Computed values

PBE0 predicts that BaSrHfZrO6 in F-43m has a magnetic moment per atom of 0.00 μB/atom.
r2SCAN+U gives the strontium calcium silicide SrCaSi in Pnma a magnetic moment per atom of 0.00 μB/atom.
r2SCAN gives the cobalt palladium arsenide CoPdAs4 in P2/m a magnetic moment per atom of 0.00 μB/atom.
r2SCAN gives the thallium bismuth oxide TlBiO3 in R3c a magnetic moment per atom of 0.00 μB/atom.